Computed values

With rev-vdW-DF2, we obtain for an isolated V adatom on the clean (001) surface of tetragonal β-Mo2N-type W2N (remark: the same calculation in r2SCAN+rVV10 missed its lab check on barriers; the adatom is metastable, as it's lower once it enters or rearranges the surface; it may sink or react before it hops; functionals disagree on its spin; the surface is metastable, as it has a lower form) a lowest hopping diffusion barrier of 0.853 eV. Calculations on a single Ru adatom on bare GaAs(110) with PBEsol (remark: the same calculation in r2SCAN+rVV10 missed its lab check on barriers; the adatom is metastable, as it's lower once it enters or rearranges the surface; it may sink or react before it hops; it lies within the top layers, so is no ordinary adatom; assumes that the spin changes freely along the path; functionals disagree on its spin) yield a lowest hopping diffusion barrier of 1.149 eV. Calculations on a single Cl adatom on bare WC(0001), ending in W with RPBE (remark: the same calculation in r2SCAN+rVV10 missed its lab check on barriers) yield a lowest hopping diffusion barrier of 0.553 eV. With r2SCAN+rVV10, we obtain for a sulfur adatom on rhenium (0001) (remark: this method missed its lab check on barriers) a lowest hopping diffusion barrier of 0.519 eV. With RPBE, we obtain for a single Mo adatom on Cu(111) with Cr in a quarter of its top layer (remark: not checked against measurements; the search for paths was incomplete; functionals disagree on its spin; the added element's arrangement is assumed) a lowest hopping diffusion barrier of 0.778 eV and an E_exch, barrier for swapping with a top-layer atom of 1.143 eV. With PBEsol, we obtain for a single Sb adatom on monolayer 1T-ZrS2 (remark: the same calculation in r2SCAN+rVV10 missed its lab check on barriers) a lowest hopping diffusion barrier of 0.401 eV. With HSE06//r2SCAN+rVV10, we obtain for a single Ni adatom on monolayer WS2 under 3% of biaxial tension (remark: the same calculation in r2SCAN+rVV10 missed its lab check on barriers) a lowest hopping diffusion barrier of 0.773 eV. Calculations on one adsorbed palladium atom on a dimerized Si(100)-(2×1) surface whose dimer atoms each carry a single hydrogen atom with r2SCAN+rVV10 (remark: this method missed its lab check on barriers; the adatom is metastable, as it's lower once it enters or rearranges the surface) yield a lowest hopping diffusion barrier of 0.505 eV and a second-lowest directional hopping barrier for surface diffusion of 0.530 eV. With PBEsol, we obtain for a single Au adatom on Mo(110) under 1.5% of biaxial compression (remark: not checked against measurements) a lowest hopping diffusion barrier of 0.235 eV. With RPBE, we obtain for a sulfur adatom on platinum (100) (remark: the same calculation in r2SCAN+rVV10 missed its lab check on barriers) a lowest hopping diffusion barrier of 0.790 eV. With r2SCAN+rVV10, we obtain for a sodium adatom on gold (100) (remark: this method missed its lab check on barriers) a lowest hopping diffusion barrier of 0.195 eV and an E_exch, barrier for swapping with a top-layer atom of 0.746 eV. Calculations on a single Ti adatom on bare InP(110) with HSE06//r2SCAN+rVV10 (remark: the same calculation in r2SCAN+rVV10 missed its lab check on barriers; the adatom is metastable, as it's lower once it enters or rearranges the surface; it lies within the top layers, so is no ordinary adatom; assumes that the spin changes freely along the path) yield a lowest hopping diffusion barrier of 0.528 eV and a second-lowest directional hopping barrier for surface diffusion of 1.354 eV.